Relaxed structures from a DFT study of the reaction Ta(CH3)3Cl2* → Ta(CH3)2Cl2* + CH3* on Al-terminated Al3Ta(110) precovered with 17.2 H per nm²

They can include metastable forms and reference structures, such as a clean host or a free molecule. Learned potentials proposed many of the starting structures, and made any amorphous part.

A slab (Al66H24Ta18), relaxed in rev-vdW-DF2 with the first 48 atoms held:
108
Lattice="10.8783 0 0 -2.7196 12.8247 0 0 0 27.5" pbc="T T F"
Al 1.36 2.138 6
Al 4.079 2.138 6
Al 6.799 2.138 6
Al 9.518 2.138 6
Al -1.36 6.412 6
Al 1.36 6.412 6
Al 4.079 6.412 6
Al 6.799 6.412 6
Al -1.36 10.687 6
Al 1.36 10.687 6
Al 4.079 10.687 6
Al 6.799 10.687 6
Al 0 0 7.36
Ta 2.72 0 7.36
Al 5.439 0 7.36
Ta 8.159 0 7.36
Ta 0 4.275 7.36
Al 2.72 4.275 7.36
Ta 5.439 4.275 7.36
Al 8.159 4.275 7.36
Al 0 8.55 7.36
Ta 2.72 8.55 7.36
Al 5.439 8.55 7.36
Ta 8.159 8.55 7.36
Al 1.36 2.138 8.72
Al 4.079 2.138 8.72
Al 6.799 2.138 8.72
Al 9.518 2.138 8.72
Al -1.36 6.412 8.72
Al 1.36 6.412 8.72
Al 4.079 6.412 8.72
Al 6.799 6.412 8.72
Al -1.36 10.687 8.72
Al 1.36 10.687 8.72
Al 4.079 10.687 8.72
Al 6.799 10.687 8.72
Ta 0 0 10.079
Al 2.72 0 10.079
Ta 5.439 0 10.079
Al 8.159 0 10.079
Al 0 4.275 10.079
Ta 2.72 4.275 10.079
Al 5.439 4.275 10.079
Ta 8.159 4.275 10.079
Ta 0 8.55 10.079
Al 2.72 8.55 10.079
Ta 5.439 8.55 10.079
Al 8.159 8.55 10.079
Al 1.289 2.131 11.433
Al 4.122 2.132 11.381
Al 6.814 2.107 11.442
Al 4.106 6.43 11.437
Al 6.84 6.435 11.412
Al -1.307 6.458 11.439
Al -1.368 10.681 11.411
Al 1.387 10.675 11.445
Al 4.104 10.684 11.431
Al 6.798 10.685 11.437
Al 9.502 2.145 11.464
Al 1.38 6.427 11.495
Al 8.262 4.422 12.749
Ta 8.162 8.512 12.747
Ta 2.76 0.044 12.787
Ta 8.18 0.009 12.804
Al 2.743 4.29 12.798
Ta 2.757 8.547 12.847
Al 5.489 8.618 12.844
H 2.92 1.851 12.887
Ta 5.503 4.25 12.888
Ta 0.057 4.267 12.905
Al -0.007 8.723 12.877
Al 2.74 12.562 12.921
Al -2.681 12.75 12.88
H 4.827 2.694 13.54
H 4.222 0.696 13.757
H 6.974 3.607 13.869
H 4.045 9.342 14.011
Al -1.317 10.728 14.108
Al 9.701 2.019 14.188
Al 4.058 6.441 14.152
Al 6.775 6.53 14.174
Al 1.352 6.576 14.222
Al 9.473 6.564 14.163
Al 7.003 10.648 14.161
Al 6.997 1.82 14.323
Al 1.562 2.065 14.263
Al 1.335 10.61 14.301
H 2.285 0.385 14.541
H -0.521 3.654 14.524
H 0.625 4.961 14.508
H 8.395 8.23 14.545
H 8.127 0.027 14.643
H 5.533 4.749 14.637
H 2.374 8.159 14.603
Al 4.361 11.091 14.611
H 2.726 5.929 15.218
H 8.054 5.967 15.229
H 0.222 1.621 15.332
H 8.385 2.482 15.286
H 2.956 2.566 15.341
Al 4.561 3.236 15.326
H 5.36 6.908 15.251
H -0.084 6.998 15.267
H 5.912 10.33 15.381
H 5.833 1.923 15.572
H 1.26 10.611 15.901
H 3.78 11.245 16.082
H 4.654 3.914 16.764
